{"compound": "monoclinic ordered Ta0.25Nb0.75Se2", "space_group": "P2/m, no. 10", "system": "(100) biaxial strain, ε = +1.5%", "method": "r2SCAN", "lattice constant a [Å]": 5.804, "lattice constant b [Å]": 3.543, "lattice constant c [Å]": 13.32, "density [g/cm³]": 6.614, "mean distance to the nearest neighbour [Å]": 2.568, "shortest distance from Nb to its first shell of neighbours [Å]": 2.567}